Computed values

At the rev-vdW-DF2 level, Ir(hfac)(CO)2* → Ir(CF3C(O)CC(CF3)O)(CO)2* + H* on Ir(211) at 2.2 Si per nm² precoverage (1.82 nm² cell, hfac: hexafluoroacetylacetonate) (remark: this method missed its lab check on clean surfaces' barriers) shows an activation barrier from the adsorbed reactant of 0.73 eV and an energy of the transition state relative to the gas-phase reactant of -2.69 eV.

At the optB88-vdW//rev-vdW-DF2 level, the reaction SiH2I2* → SiH2I* + I* on Si-terminated CoSi2(111) precovered with 9.0 Cl per nm² (1.12 nm² cell) (remark: the same calculation in rev-vdW-DF2 missed its lab check on clean surfaces' barriers; the surface itself rearranges; may include a further rebuilding of the surface; only an estimate, as no saddle converged) shows an activation barrier from the adsorbed reactant of 2.70 eV, an energy of the transition state relative to the gas-phase reactant of 2.17 eV and an energy of the transition state less that on the clean surface, both relative to the gas of 2.34 eV.

According to r2SCAN+rVV10//rev-vdW-DF2, *NH3 → *NH2 + *H on Ru(0001) predosed with fluorine to 11.8 atoms nm⁻² (1.02 nm² cell) (remark: the same calculation in rev-vdW-DF2 missed its lab check on clean surfaces' barriers; the barrier may be too high, as the path starts above the reactants' lowest state) has an activation barrier from the adsorbed reactant of 2.45 eV, a reverse activation barrier from the separately adsorbed products of 0.79 eV, an energy of the transition state relative to the gas-phase reactant of 0.24 eV and an energy of the transition state less that on the clean surface, both relative to the gas of 0.30 eV.

According to optB88-vdW//rev-vdW-DF2, the CH3CH(CH2)CH3* → CH3C(CH2)CH3* + H* step on a θ-CuAl2(101) slab with mixed Al/Cu termination (remark: the same calculation in rev-vdW-DF2 missed its lab check) has an activation barrier from the adsorbed reactant of 1.07 eV.

At the r2SCAN+rVV10//rev-vdW-DF2 level, B–H bond cleavage in adsorbed BH on Rh(100), leaving B* and H* (remark: the same calculation in rev-vdW-DF2 missed its lab check; the saddle is mainly another motion than the bond's breaking) shows an activation barrier from the adsorbed reactant of 0.00 eV.

According to r2SCAN+rVV10//rev-vdW-DF2, *MoO2Br2 → *MoO2Br + *Br on Mo(321) predosed with aluminum to 5.4 atoms nm⁻² (1.11 nm² cell) (remark: the same calculation in rev-vdW-DF2 missed its lab check on clean surfaces' barriers; it may split as it lands) has an activation barrier from the adsorbed reactant of 0.46 eV.

At the RPBE//rev-vdW-DF2 level, the reaction Al(C2H5)2(EtCp)* → Al(C2H5)(EtCp)* + C2H5* on Al/Ru-terminated RuAl(110) (remark: an adsorbate's ring lies on the surface, and has nearly left its metal; the top lies below the separated reactants or products) shows an activation barrier from the adsorbed reactant of -0.20 eV.

At the optB88-vdW//rev-vdW-DF2 level, the fragmentation of surface-bound SiCl2SiCl3 into SiCl3 and SiCl2 adsorbates on NiSi(010) (Ni and Si in the terminating layer, unit cell edges b < a < c) (remark: the same calculation in rev-vdW-DF2 missed its lab check; the saddle has no imaginary mode on a rigid slab) shows an activation barrier from the adsorbed reactant of 0.39 eV.

According to optB88-vdW//rev-vdW-DF2, the reaction Si(CH3)3(OC(CH3)(CHC(CH3)(O)))* → acac* + Si(CH3)3* on Pt(111) (acac: acetylacetonate) (remark: the same calculation in rev-vdW-DF2 missed its lab check) has an activation barrier from the adsorbed reactant of 1.31 eV and an energy of the transition state relative to the gas-phase reactant of -0.60 eV.

According to RPBE//rev-vdW-DF2, adsorbed CH3 → adsorbed CH2 + adsorbed H on η2-CuAl(001) with Al/Cu termination, lattice axes labelled so that b < c < a has an activation barrier from the adsorbed reactant of 1.88 eV.

At the optB88-vdW//rev-vdW-DF2 level, the reaction Ni(EtCp)2* → Ni(cyclo[C(CHCH3)CHCHCHCH])(EtCp)* + H* on Al/Ni-terminated NiAl(110) precovered with 11.0 H per nm² (1.64 nm² cell) (remark: the same calculation in rev-vdW-DF2 missed its lab check on clean surfaces' barriers) shows an activation barrier from the adsorbed reactant of 1.14 eV, an energy of the transition state relative to the gas-phase reactant of 0.08 eV and an energy of the transition state less that on the clean surface, both relative to the gas of 0.27 eV.